Computed values

reaction Rh(MeCp)(chd)* → Rh(cyclo[C(CH2)CHCHCHCH])(chd)* + H* on Rh(211) precovered with 7.9 O per nm², 1.78 nm² cell, chd: 1,3-cyclohexadiene by r2SCAN+rVV10//rev-vdW-DF2 (remark: the same calculation in rev-vdW-DF2 missed its lab check on clean surfaces' barriers; the layer rearranges into a higher form than its reference, and a lower one may exist; the slab's lower magnetic state isn't used) → apparent activation energy relative to the gas-phase reactant -1.18 eV
the reaction MoO2Cl2* → MoOCl2* + O* on Si-terminated tetragonal MoSi2(112) precovered with 4.0 N(CH3)2 per nm², 1.24 nm² cell by RPBE//rev-vdW-DF2 (remark: the surface itself rearranges; any barrier to entering the layer is left out) → apparent activation energy relative to the gas-phase reactant 0.18 eV
reaction Ir(EtCp)(chd)* → Ir(cyclo[CH2CHCHCHCHCH])(EtCp)* + H* on Ir(111) precovered with 5.6 NH per nm², 1.61 nm² cell, chd: 1,3-cyclohexadiene by rev-vdW-DF2 (remark: this method missed its lab check on clean surfaces' barriers; counts from the reactant's rearranged layer; the search may have missed a lower arrangement of the layer; any barrier to entering the layer is left out) → apparent activation energy relative to the gas-phase reactant 0.29 eV
the reaction CH3OH* → CH3O* + H* on Mo(321) precovered with 10.8 F per nm², 1.11 nm² cell by optB88-vdW//rev-vdW-DF2 (remark: the same calculation in rev-vdW-DF2 missed its lab check on clean surfaces' barriers; any barrier to entering the layer is left out) → apparent activation energy relative to the gas-phase reactant -0.08 eV
Al(CH$_{3}$)$_{2}$Cl* → Al(CH$_{3}$)$_{2}$* + Cl* reaction on dmap-precovered (2.4 dmap/nm²) NiAl(110) with Al/Ni termination, 1.64 nm² cell, dmap: 1-dimethylamino-2-propoxide by RPBE//rev-vdW-DF2 (remark: the layer has a lower arrangement that the search missed; any barrier to entering the layer is left out) → apparent activation energy relative to the gas-phase reactant 0.32 eV
surface step Ru(acac)2(CO)$_{2}$* → Ru(CH$_{3}$C(O)CHC(CH$_{2}$)O)(acac)(CO)$_{2}$* + H* on a slab of Ru(0001) carrying 7.5 preadsorbed O atoms per nm², 1.59 nm² cell, acac: acetylacetonate by optB88-vdW//rev-vdW-DF2 (remark: the same calculation in rev-vdW-DF2 missed its lab check on clean surfaces' barriers; any barrier to entering the layer is left out) → apparent activation energy relative to the gas-phase reactant -1.77 eV